Computed values

A neutral aluminum antisite on the silver site in TiCoAgAl (No. 99) (32-atom cell) was studied in r2SCAN+rVV10, where its DOS within ~0.4 eV of E<sub>F</sub> equals 0.595 states/eV per atom, its spin polarization P close to the Fermi level equals 33.25 %, its total spin moment per cell equals 8.621 μ_B and its maximum local spin moment equals 0.962 μ_B. Within rVV10, NbVO<sub>5</sub> (No. 31) is found to have an average electron effective mass of 1.55 m_0. Within GGA-PBEsol, V substituting for Mo in NdTlMo2O8 (P4/nnc) (1 in 4) is found to have a cell parameter a of 6.180 Å, a lattice parameter c of 9.354 Å, a mean dopant–neighbour distance over the 4 closest atoms of 1.720 Å and a relative change in volume per atom of -3.740 %. Within r²SCAN, Sr2O5I (C2) is found to have a cell volume per atom of 18.4 Å3/atom. Within GGA-PBEsol, MgIrZn (No. 107) is found to have a frequency of the lowest Γ-point optical mode (negative values denote imaginary frequencies) of 164.5 cm⁻¹. Ge substituting for In (site 2 of 6) in In6NP4As (P3m1) (1 in 18) was studied in LDA (remark: doubtful: it includes the strain energy of another functional's geometry), where its substitution energy E<sub>sub</sub> equals 0.72 eV. Mg<sub>3</sub>BePo<sub>4</sub> (No. 215) was studied in r²SCAN, where its bulk modulus K equals 36 GPa. a (010)-oriented IrCu surface (No. 12) (8.0 Å film) was studied in r2SCAN+SOC, where its DOS within ~0.2 eV of E<sub>F</sub> equals 0.945 states/eV per atom. Cr<sub>12</sub>IrRh<sub>3</sub> (No. 202) was studied in revTPSS (remark: doubtful: it includes the strain energy of another functional's geometry), where its enthalpy of mixing ΔH<sub>mix</sub> from the Pm-3n end members Cr<sub>3</sub>Ir and Cr<sub>3</sub>Rh equals -0.687 meV per atom. Within DD-PBE0, a substitutional germanium impurity at the nitrogen site (site 5 of 6) in BaN<sub>6</sub> (No. 11) (1 in 48) is found to have a calculated largest energy gap near the Fermi level of 3.945 eV, a calculated HOMO-LUMO energy gap ΔE<sub>HL</sub> of 3.945 eV, a total spin moment per cell of 1 μ_B and a maximum local spin moment of 0.655 μ_B. A neutral aluminum antisite on the copper site in Ti<sub>4</sub>CuAl (No. 123) (24-atom cell) was studied in BEEF-vdW, where its DOS within ~0.4 eV of E<sub>F</sub> equals 1.010 states/eV per atom. a (100)-oriented ZrNiCuSi<sub>2</sub> surface (No. 119) (3.7 Å film) was studied in HSE06, where its calculated band gap equals 0.00 eV. a (010)-oriented Au<sub>4</sub>Sn<sub>2</sub>Bi<sub>3</sub> surface (No. 12) (8.4 Å film) was studied in r2SCAN+D3(BJ) (remark: doubtful: it includes the strain energy of another functional's geometry), where its specific surface energy equals 0.71 J m-2. Nb<sub>6</sub>MnRh (No. 200) was studied in GGA-PBEsol, where its DOS within ~0.4 eV of E<sub>F</sub> equals 0.924 states/eV per atom. MgLaPtIn<sub>3</sub> (No. 51) was studied in GGA-PBEsol, where its formation energy equals -0.63 eV/atom. A substitutional zinc impurity at the silicon site in NbSiSe (No. 129) (1 in 8) was studied in r2SCAN+D3(BJ), where its substitution energy E<sub>sub</sub> equals 0.70 eV. a (100)-oriented LaAgOSe surface (No. 129) (10.2 Å film) was studied in GGA-PBEsol, where its VBM depth below vacuum equals 3.74 eV. A (110) film of Sc3BC3 (about 12 Å thick (on the ordered crystal's own axes), with Hf for the outermost Sc) was studied in HSE06, where its DOS within ~0.2 eV of E<sub>F</sub> equals 0.216 states/eV per atom. Within GGA-PBEsol, Mn<sub>5</sub>ZnGa<sub>4</sub> (No. 123) is found to have a frequency of the lowest Γ-point optical mode (negative values denote imaginary frequencies) of 66.64 cm⁻¹. Y<sub>3</sub>Au<sub>2</sub>Zn (No. 123) was studied in GGA-PBEsol, where its elastic stiffness constant C<sub>33</sub> equals 123.1 GPa, its elastic stiffness constant C<sub>44</sub> equals 40.35 GPa, its Poisson's ratio (Voigt–Reuss–Hill average) equals 0.313, its longitudinal sound velocity v<sub>l</sub> (polycrystalline) equals 3.817 km/s, its aggregate shear-wave velocity V<sub>S</sub> equals 1.990 km/s and its θ<sub>D</sub> from elastic constants equals 236.1 K. Within AM05, a (10-10)-oriented delafossite AgAlO<sub>2</sub> surface (No. 166) (5.8 Å film) (remark: doubtful: it includes the strain energy of another functional's geometry) is found to have a specific surface energy of 2.49 J m-2. The (11-20) surface of LiAuC2 (P-6m2) (5.6 Å film) was studied in HSE06, where its calculated band gap equals 2.54 eV. A substitutional antimony impurity at the aluminum site in γ′-Ni<sub>3</sub>Al (1 in 8) was studied in r²SCAN, where its DOS within ~0.4 eV of E<sub>F</sub> equals 0.607 states/eV per atom, its spin polarization P close to the Fermi level equals -47.27 % and its maximum local spin moment equals 0.359 μ_B. A sheet of MoVS4 (Cm) (2 layers) was studied in SCAN+rVV10, where its work function Φ equals 6.18 eV.